{"compound": "Cd4ZnSe2Te3", "space_group": "R3m, no. 160", "method": "PBE0+SOC", "calculated band gap [eV]": 1.42}
{"compound": "LaIrSiN", "space_group": "P4/nmm, no. 129", "method": "PBEsol", "calculated band gap [eV]": 0.00}
{"compound": "MgNb2Ni3", "space_group": "P4/mmm, no. 123", "system": "-0.8% biaxial strain in the (001) plane", "method": "LDA", "calculated band gap [eV]": 0.00}
{"compound": "Sr2IrH5", "space_group": "I4mm, no. 107", "method": "LDA", "calculated band gap [eV]": 0.56}
{"compound": "anti-ReO3 Cu3N", "system": "+2.4% biaxial strain in the (110) plane, other dimensions held", "method": "HISS", "calculated band gap [eV]": 1.37, "measured": "unstrained Cu3N (Pm-3m): band gap = 1.75 eV"}
{"compound": "CuGeBiTe", "space_group": "R3m, no. 160", "method": "HSE06", "calculated band gap [eV]": 0.00}
{"compound": "TaWV2S8", "space_group": "Pmm2, no. 25", "system": "+2.4% biaxial strain in the (010) plane, other dimensions held", "method": "HSE06+D3(BJ)", "calculated band gap [eV]": 0.00}
{"compound": "ScI3", "space_group": "R-3, no. 148", "system": "+3% biaxial strain in the (0001) plane, other dimensions held", "method": "r2SCAN+D3(BJ)", "calculated band gap [eV]": 2.40}
{"compound": "wurtzite GaAs", "method": "HSE06", "calculated band gap [eV]": 1.39, "measured": "GaAs (zincblende, F-43m): band gap = 1.4 eV"}
{"compound": "BaSrMgB2S6", "space_group": "Cm, no. 8", "method": "HSE06", "calculated band gap [eV]": 2.61}
{"compound": "HfAuAl", "space_group": "P-6m2, no. 187", "method": "HSE06", "calculated band gap [eV]": 0.00}
{"compound": "YNiB2", "space_group": "Amm2, no. 38", "system": "at 6 GPa", "method": "HSE06", "calculated band gap [eV]": 0.00}